Relaxed structures from a DFT study of the gas-phase protolysis Ta(CH3O)3(OH)2 + H2O → Ta(CH3O)2(OH)3 + CH3OH

They can include metastable forms and fragments. Learned potentials proposed many of the starting structures.

A free molecule (3 C, 11 H, 5 O and 1 Ta atoms, singlet), relaxed in ωB97X-D3(BJ):
20
pbc="F F F"
Ta -0.055 0.172 0.168
C 2.859 -0.816 0.118
H 2.557 -1.425 -0.751
H 3.697 -0.161 -0.173
H 3.198 -1.484 0.926
O 1.781 -0.029 0.572
C -0.763 -1.963 -2.028
H -1.316 -1.437 -2.828
H -1.492 -2.46 -1.364
H -0.123 -2.729 -2.497
O 0.021 -1.064 -1.293
C -1.242 2.518 1.92
H -1.501 3.127 1.037
H -2.177 2.169 2.396
H -0.699 3.147 2.645
O -0.447 1.432 1.538
O -1.328 -1.079 0.937
H -1.759 -0.826 1.76
O -0.606 1.562 -1.073
H -0.606 1.345 -2.011

The products' complex (3 C, 13 H, 6 O and 1 Ta atoms, singlet), relaxed in ωB97X-D3(BJ):
23
pbc="F F F"
Ta 0.067 -0.456 -0.13
C -0.097 -3.516 -0.349
H 0.018 -4.095 -1.28
H 0.401 -4.062 0.469
H -1.171 -3.42 -0.113
O 0.493 -2.249 -0.505
C 2.642 1.389 -0.466
H 2.074 2.327 -0.592
H 3.209 1.447 0.479
H 3.361 1.29 -1.298
O 1.781 0.289 -0.439
C -1.337 2.269 1.181
H -1.636 3.315 1.011
H -2.224 1.627 1.296
H -0.72 2.203 2.085
O -0.525 1.81 0.094
O -1.855 -0.737 0.243
H -2.418 -0.733 -0.538
O 0.207 -0.349 1.806
H -0.578 -0.543 2.328
O -0.658 0.155 -1.904
H -1.005 1.854 -0.748
H -0.029 0.186 -2.631

The reactants' complex (3 C, 13 H, 6 O and 1 Ta atoms, singlet), relaxed in ωB97X-D3(BJ):
23
pbc="F F F"
Ta 0.215 -0.334 0.488
C -0.489 -3.117 -0.762
H -0.305 -3.411 -1.811
H -0.257 -3.987 -0.122
H -1.556 -2.863 -0.636
O 0.32 -2.028 -0.411
C 2.478 1.462 -0.585
H 2.059 2.308 -0.012
H 3.57 1.435 -0.436
H 2.276 1.634 -1.657
O 1.912 0.251 -0.16
C -1.191 2.428 1.2
H -0.931 3.301 0.575
H -2.187 2.068 0.876
H -1.268 2.761 2.249
O -0.225 1.432 1.077
O -1.769 -0.609 0.275
H -2.364 -0.089 0.824
O 0.588 -1.008 2.24
H 0.858 -1.921 2.378
O -0.419 0.414 -1.706
H 0.005 -0.192 -2.329
H -1.319 0.066 -1.557
